| compound | case | functional | remark | work-function modification Δϕ due to the coating [eV] |
|---|---|---|---|---|
| pristine (111) facet of Cu | ordered monolayer of the alkyne C6H10 (R-C≡CH → RCC* + ½ H2, R = butyl), 4.55 molecules per nm², 1 per cell | r²SCAN+rVV10 on rev-vdW-DF2 geometries | this kind of calculation missed its lab check; such changes were mostly too negative | -2.11 |